* Na3Fe5O9 in C2/c: r²SCAN+U+rVV10 net magnetic moment μ 0.00 Bohr magnetons per atom
* hexagonal W3MoSe8 in P-6m2, N at the Se position: the study of a defect in HSE06 (with r²SCAN+rVV10's lattice and size correction) HSE06 acceptor ionisation energy of the defect, measured from the top of the valence band 0.49 eV, HSE06 depth of the defect's deepest level from the nearer band edge 0.49 eV
* monoclinic MgTeO4 in P2_1/c: r²SCAN+rVV10 net magnetic moment μ 0.00 Bohr magnetons per atom
* Ca2PO3N in Pnma: G0W0 from r²SCAN computed difference between the direct and fundamental G0W0 band gaps without excitonic effects 0.00 eV
* monoclinic Nd2HgO4 in C2/m, neutral missing O atom, oxygen chemical potential at its upper limit: r²SCAN E_f 2.45 eV
* tetragonal Al4GeSb2Se in I-42m: r²SCAN+rVV10 atomic volume 26.3 Å3/atom
* monoclinic Hf2Ta3Si4 in P2_1/c: r²SCAN D_calc 11.50 g/cm^3, energy relative to the most stable decomposition products -62 meV atom⁻¹, cohesive energy Ec 6.94 eV atom⁻¹, D(EF) 0.29 per eV per atom
* tetragonal Ta5W4(310) surface in I4/mmm: r²SCAN E_vac − EF 3.96 eV
* LiNbO3-type magnesium metastannate: HSE06 computed Eg (direct) 4.26 eV, computed SOC-corrected band gap 4.14 eV; vs lab value: MgSnO3 (phase not stated): optical gap = 3.38 eV (film, direct allowed, spray-deposited from 1:1 Mg:Sn solution, annealed at 500 C, Tauc plot)
* monoclinic Ba8Mn8O21 in Pm: r²SCAN D_calc 5.99 g/cm^3, energy relative to the most stable decomposition products 0 meV atom⁻¹, cohesive energy Ec 5.35 eV atom⁻¹
* trigonal MgZn4Te5 in P3m1, Li at the Zn position: the study of a defect (r²SCAN+rVV10, against HSE06's band edges, with one trapped carrier's self-interaction removed) defect formation energy at mid-gap under the most favorable growth conditions -0.10 eV
* triclinic SrMg14FeSi8O32 in P-1: r²SCAN+U shear modulus 76 GPa, modulus of elasticity in tension 190 GPa